Simulation summary

compound	system	method	remark	ground-state QTAIM charge of Ta [e]	Ta Bader charge (core-hole state, incl. hole charge) [e]	peak-to-peak variation of the initial-state tantalum 4f7/2 shift among like atoms [eV]
adsorbate-free Ta (110) facet	surface Ta atom (bonded to 10 Ta, and to C of the adsorbate; 0.1 Å above the adsorbate-free surface's top heavy atom; one of 3 alike) beside reacted InMe3 (split into CH3In (on Ta) and 2 × CH3 (on Ta)), coverage 0.81 × 10¹⁴ cm⁻²	r²SCAN on r²SCAN+rVV10 geometries	other products may be lower	0.19	-0.53	0.12